DFT results

At the r2SCAN+SOC level, Hf₅Ge₃N (P6₃/mcm) shows a mean density of states in a window of roughly ±0.4 eV centred on EF of 0.370 states/eV per atom.
According to rev-vdW-DF2, Sn₂VMnSe₈ (P1̄) (remark: not the ground state; doubtful: it includes the strain energy of another functional's geometry) has an E_form of -0.40 eV per atom.
At the SCAN+rVV10 level, neutral antisite Al on the P sublattice (Al_{P}) (next to 3 Al and 1 Ga) in Al₂Ga₂NP₃ (R3m) (32-atom cell) (remark: doubtful: the moment doesn't fit the electron count, so bands are partly filled on this k-mesh) shows a total spin magnetic moment of the cell of 0.657 μ_B and a highest spin magnetic moment among all atomic sites of 0.062 μ_B.
At the Stillinger-Weber (force field) level, the (11-20) surface of CdZn2S2Se (R3m) (9.8 Å film) shows a surface energy σ of 0.93 J/m².
At the SCAN level, GaAl₃Co₂ (Pn3̄m) shows a mean density of states in a window of roughly ±0.4 eV centred on EF of 0.578 states/eV per atom.
At the DFT-HSE06 level, an isolated sheet of TiZrSe₂Te₂ (remark: doubtful) shows a calculated widest band gap in the vicinity of the Fermi level of 0.307 eV.
According to DFT-r2SCAN, neutral interstitial Bi (Biᵢ) in BiCa₂Sb (R3m) (32-atom cell) has a largest displacement magnitude among host-lattice atoms of 0.316 Å.
At the SevenNet-0 (machine-learned potential) level, Sn₆CuAu₃Ni₂ (P3̄1m) (remark: without LO-TO splitting) shows an ω_max(Γ) of 203 cm-1.
According to SevenNet-l3i5 (machine-learned potential), WVGe₄ (P4/mmm) has a C44 of 71.66 GPa, an isotropic Poisson ratio (VRH) of 0.320, a polycrystalline P-wave velocity of 4.697 km s⁻¹, a S-wave velocity of the polycrystalline material of 2.418 km s⁻¹ and an elastic-constant Debye temperature TD of 326.2 K.
At the DFT-HSE06 level, a (100) slab of IrYSi₃ (I4mm) (6.2 Å film) (remark: doubtful: it includes the strain energy of another functional's geometry) shows a surface energy σ of 1.41 J/m².
According to DFT (LDA), neutral interstitial Cu (Cuᵢ) in Zn₇HgS₈ (Cm) (32-atom cell, from the pure elements) (remark: doubtful: it includes the strain energy of another functional's geometry) has a defect formation enthalpy ΔHf of 2.22 eV.
According to r2SCAN+D3(BJ)-ATM, Y-site Ca (Ca_{Y}) in M'-type yttrium orthotantalate (1 in 4) has an energy of substitution of 4.54 eV.